Calculated properties

Within PBEsol on HSE06 geometries, the N(As)-Ga(As) complex in zinc-blende gallium arsenide (F-43m, #216) (charge 0, spin 1, about Cs symmetry, nucleus: As with 4 Ga at 2.44 to 2.56 Å, 3.81 Å from the atom with the most spin, mean of 2 alike) (remark: the ground state is unsure) is found to have an arsenic-75 quadrupolar coupling constant CQ of 17.6 MHz and an atomic spin population (Voronoi partitioning) of 0.038 electrons.